{"formula": "B2H6 on the hydroxylated (001) facet of monoclinic-phase HfO2 bearing 7.6 bridging OH nm⁻²", "case": "adsorbed without dissociation, 0.95/nm²", "xc": "r²SCAN+rVV10", "remark": "at best metastable, as a reacted form is lower in r2SCAN+rVV10", "surface distortion energy [eV]": 0.02, "molecular deformation energy on adsorption [eV]": 0.01, "adsorbate-surface interaction energy E_int at the adsorbed geometry [eV]": -0.46, "nonlocal vdW term of the adsorption energy [eV]": -0.21}
{"formula": "CHF3 adsorbed on Si(111), with one CH3 on each top Si atom", "case": "coverage 0.87 per nm², intact", "xc": "r²SCAN+rVV10", "surface distortion energy [eV]": 0.00, "molecular deformation energy on adsorption [eV]": 0.00, "adsorbate-surface interaction energy E_int at the adsorbed geometry [eV]": -0.18, "nonlocal vdW term of the adsorption energy [eV]": -0.11, "zero-point vibrational energy difference upon adsorption [eV]": 0.01, "highest adsorbate harmonic frequency [cm^-1]": 3107}
{"formula": "WCl5 on the bare AlN(10-10) surface", "case": "adsorbed without dissociation, 1.08/nm²", "xc": "r²SCAN+rVV10", "remark": "at best metastable, as a reacted form is lower in r2SCAN+rVV10", "surface distortion energy [eV]": 2.75, "molecular deformation energy on adsorption [eV]": 5.39, "adsorbate-surface interaction energy E_int at the adsorbed geometry [eV]": -13.87, "nonlocal vdW term of the adsorption energy [eV]": -0.71, "zero-point vibrational energy difference upon adsorption [eV]": 0.04, "highest adsorbate harmonic frequency [cm^-1]": 481}